## Ga4SiGeS2 (I-4)
DFT-r2SCAN results
average volume per atom: 21.8 Å^3/atom

## In3SbSe2 (I4/mmm, No. 139), uniaxially strained by +0.8% along [110]
DFT-PBEsol results
average volume per atom: 25.6 Å^3/atom

## Ge2Nb4GaSiSb4 (I-42m)
DFT-PBEsol results
average volume per atom: 18.5 Å^3/atom

## GaAl2N2P (I-4m2)
PET-OMat-S (machine-learned potential) results
average volume per atom: 13.9 Å^3/atom